Calculated properties

zincite (ZnO), Sb_Zn center, charge +2, spin 1/2, about C3v symmetry, nucleus: O with 1 Sb at 1.99 Å and 3 Zn at 2.09 Å, 1.99 Å from the atom with the most spin by PBEsol on HSE06 geometries (remark: this charge is never the stable one) => ¹⁷O isotropic hyperfine coupling constant -86.1 MHz, b(¹⁷O) in A∥ = a + 2b -16.2 MHz, nuclear quadrupole coupling constant of ¹⁷O -3.77 MHz, spin density integrated over the atom's Voronoi cell 0.105 electrons
rocksalt MgO, N_O-V_Mg, charge -2, spin 1/2, about C4v symmetry, nucleus: O with 5 Mg at 1.97 to 2.05 Å, 3.11 Å from the atom with the most spin, mean of 4 alike by r2SCAN on HSE06 geometries (remark: in a test radical the isotropic part was over 25% off the all-electron value) => ¹⁷O isotropic hyperfine coupling constant -4.51 MHz, b(¹⁷O) in A∥ = a + 2b -2.55 MHz
monoclinic HfO2, C_O center, charge -1, spin 1/2, on the O site with 4 Hf at a mean 2.20 Å, about C1 symmetry, nucleus: O with 4 Hf at 2.12 to 2.29 Å, 2.68 Å from the atom with the most spin by DD-PBE0 on HSE06 geometries (remark: this charge is never the stable one) => ¹⁷O isotropic hyperfine coupling constant -17.9 MHz, b(¹⁷O) in A∥ = a + 2b -5.37 MHz, nuclear quadrupole coupling constant of ¹⁷O -0.76 MHz, spin density integrated over the atom's Voronoi cell 0.035 electrons
3C-SiC, O_C-V_Si, 3C polytype, charge 0, spin 1, about C3v symmetry, nucleus: O with 3 Si at 1.83 Å, part of the defect, 3.46 Å from the atom with the most spin by PBEsol on HSE06 geometries => ¹⁷O isotropic hyperfine coupling constant 2.62 MHz, b(¹⁷O) in A∥ = a + 2b 0.06 MHz, nuclear quadrupole coupling constant of ¹⁷O 6.78 MHz, spin density integrated over the atom's Voronoi cell 0.004 electrons
InGaZnO4 [P2/m], Al_Ga-V_Zn, Ga and Zn ordered in rows, charge -1, spin 1/2, about C1 symmetry, nucleus: O with 1 Ga at 1.90 Å and 1 Zn at 1.99 Å, with the most spin by r2SCAN on HSE06 geometries (remark: this charge is never the stable one; in a test radical the isotropic part was over 25% off the all-electron value) => ¹⁷O isotropic hyperfine coupling constant -90.5 MHz, b(¹⁷O) in A∥ = a + 2b -112 MHz
bixbyite In2O3 [Ia-3], Co_In center, charge 0, spin 2, on the In site with 6 O at a mean 2.18 Å, about S6 symmetry, nucleus: O with 1 Co at 2.06 Å and 3 In at 2.16 to 2.23 Å, 2.06 Å from the atom with the most spin, mean of 6 alike by PBEsol on HSE06 geometries => ¹⁷O isotropic hyperfine coupling constant -11.9 MHz, b(¹⁷O) in A∥ = a + 2b -3.73 MHz, spin density integrated over the atom's Voronoi cell 0.133 electrons
quartz-type GeO2, N_O center, charge 0, spin 1/2, about C1 symmetry, nucleus: O with 2 Ge at 1.74 Å, 2.85 Å from the atom with the most spin by r2SCAN on HSE06 geometries (remark: in a test radical the isotropic part was over 25% off the all-electron value) => ¹⁷O isotropic hyperfine coupling constant -3.12 MHz, b(¹⁷O) in A∥ = a + 2b -1.11 MHz
alpha-Al2O3, H_i-O_i, charge 0, spin 1/2, about C1 symmetry, nucleus: O with 4 Al at 1.83 to 2.04 Å, 3.81 Å from the atom with the most spin by HSE06 (remark: this charge is never the stable one) => ¹⁷O isotropic hyperfine coupling constant -12.6 MHz, b(¹⁷O) in A∥ = a + 2b -4.26 MHz, nuclear quadrupole coupling constant of ¹⁷O 2.54 MHz, asymmetry parameter η 0.61, spin density integrated over the atom's Voronoi cell 0.022 electrons, s-projected spin magnetization within the atom's PAW sphere 0.002 electrons